Simulation summary

Ba2ThS6 in P42/nmc, (100) surface, 5.5 Å film | PET-OMat-S (machine-learned potential) | surface energy: 0.36 J/m2
Cd<sub>2</sub>OS in P3m1, trigonal, neutral point defect V<sub>Cd</sub> (next to 3 O and 1 S), 36-atom cell | DFT (r2SCAN) | mean outward shift of the defect site's first shell of neighbours: 0.366 Å | largest shift of a host atom: 0.567 Å
MgSc3In2 in P-3m1, (10-10) surface, 4.3 Å film | r2SCAN+D3(BJ) | work function: 3.66 eV
SrMgNiGa in R3m, neutral Ga-on-Ni antisite, 32-atom cell | hybrid DFT (HSE06) | density of states within about 0.4 eV of the Fermi level: 0.473 states/eV per atom
Sc<sub>2</sub>ZrIn(100) surface in I4/mmm, tetragonal, 8.8 Å film | BEEF-vdW | surface energy: 1.40 J/m2
Ta<sub>5</sub>Ru(110) surface in C2/m, monoclinic, 9.2 Å film | optB86b-vdW (remark: doubtful: it includes the strain energy of another functional's geometry) | surface energy: 3.18 J/m2
La<sub>2</sub>Pt<sub>4</sub>SnSi<sub>3</sub> in P-4m2, tetragonal, neutral point defect V<sub>Si</sub> (5-fold site), 30-atom cell, from the pure elements | PET-MAD-S 1.6 (machine-learned potential) | formation energy: 2.46 eV
YHBrI in P-3m1, sheet, 3 layers | HISS+SOC (remark: doubtful) | electron affinity: 2.38 eV
Ag<sub>9</sub>Cu in P2/m, monoclinic | DFT (PBEsol) | density of states within about 0.4 eV of the Fermi level: 0.254 states/eV per atom
M-type LuTaO<sub>4</sub>, point defect Ru<sub>Lu</sub>, 1 in 4 | DFT (r2SCAN) | substitution energy: 9.67 eV
WMoCrC<sub>3</sub> in P-6, hexagonal, point defect Ti<sub>Cr</sub>, 1 in 6 | r2SCAN+rVV10 | density of states within about 0.4 eV of the Fermi level: 0.319 states/eV per atom
CuO(100) surface in I4/m, tetragonal, 3.4 Å film | SevenNet-l3i5 (machine-learned potential) (remark: doubtful) | surface energy: 0.28 J/m2
NaCl-type InSe, point defect Sc<sub>In</sub>, 3.7% Sc | hybrid DFT (HSE06) (remark: doubtful: the k-mesh, or the interpolation on it, may be too coarse) | density of states within about 0.4 eV of the Fermi level: 0.272 states/eV per atom
PdRhRu12 in P2/m | MACE-MPA-0 (machine-learned potential) | transverse speed of sound in a polycrystal: 3.945 km/s | elastic Debye temperature: 539.1 K
scheelite-type LiScF<sub>4</sub>(001) surface, 5.0 Å film | hybrid DFT (HSE06) | electron affinity: 1.53 eV
Sr<sub>3</sub>Cu<sub>9</sub>Al<sub>2</sub> in C2/m, monoclinic, point defect Ni<sub>Cu</sub> (4-fold site), 1 in 18 | DFT (r2SCAN) | density of states within about 0.4 eV of the Fermi level: 0.420 states/eV per atom
MgYGe in I4/mmm, tetragonal | hybrid DFT (HSE06) | density of states within about 0.4 eV of the Fermi level: 0.269 states/eV per atom
Sr<sub>2</sub>MgRh<sub>4</sub>Ge<sub>3</sub> in P-4m2, tetragonal, neutral point defect Ge<sub>Rh</sub> (site 2 of 3), 30-atom cell | optPBE-vdW | density of states within about 0.4 eV of the Fermi level: 0.467 states/eV per atom
La<sub>2</sub>Pt<sub>2</sub>Pd<sub>4</sub>B in I4/mmm, tetragonal, neutral point defect N<sub>i</sub>, 36-atom cell, from the pure elements | hybrid DFT (HSE06) (remark: doubtful: it includes the strain energy of another functional's geometry) | formation energy: 0.22 eV
CoPt(001) surface in P4/nmm, tetragonal, 21.7 Å film | DFT (LDA) | density of states within about 0.2 eV of the Fermi level: 1.151 states/eV per atom | spin polarisation near the Fermi level: -42.76 % | largest spin moment on one atom: 1.780 μB
V<sub>2</sub>Ru<sub>3</sub>Ir<sub>3</sub> in Pm, monoclinic, neutral point defect Ru<sub>V</sub> (site 1 of 2), 32-atom cell | DFT (PBEsol) | density of states within about 0.4 eV of the Fermi level: 0.841 states/eV per atom
SnCr<sub>2</sub>Te<sub>4</sub> in I4<sub>1</sub>/amd, tetragonal, neutral point defect Te<sub>Cr</sub>, 28-atom cell, from the pure elements | DFT (r2SCAN) | formation energy: 1.80 eV
YSc2Pd4In in R-3m | DFT (PBEsol) | density of states within about 0.4 eV of the Fermi level: 0.592 states/eV per atom
Ba<sub>2</sub>Cu<sub>2</sub>CoO<sub>2</sub>S<sub>2</sub> in I4/mmm, tetragonal, neutral point defect V<sub>Co</sub>, 36-atom cell | HSE12 | net spin moment of the cell: 7.001 μB | largest spin moment on one atom: 2.606 μB